Calculated properties

## InGaZnO4 (amorphous, low density, 4.75 g/cm³), O atom (bonded to 1 Ga and 2 Zn; to 1 In, 1 Ga and 2 Zn without the defect; 3.61 Å from the defect) at interstitial H (charge -1; as a hydroxyl; nearest metals Ga at 2.3 Å, Zn at 2.5 Å, Ga at 2.7 Å, Ga at 2.8 Å and Zn at 3.0 Å)
HSE06 on r²SCAN geometries results
remark: such values missed their lab check; a learned potential made the glass; it may ionize in a larger cell; metals trap two of the electrons, and in HSE06 such forms are almost never as stable as charge +1; includes a lasting rearrangement of the glass
¹⁷O NMR quadrupolar coupling parameter C_Q: 3.13 MHz